{"compound": "Cu1 Y2 Zn2", "space_group": "C2/m, No. 12", "method": "DFT-r2SCAN", "interband ε2 (3 eV)": 7.1, "interband ε2 (5 eV)": 4.9}
{"compound": "Al2 Ge1 Y2", "space_group": "Cmcm, No. 63", "method": "DFT-r2SCAN", "interband ε2 (3 eV)": 15, "interband ε2 (5 eV)": 9.6}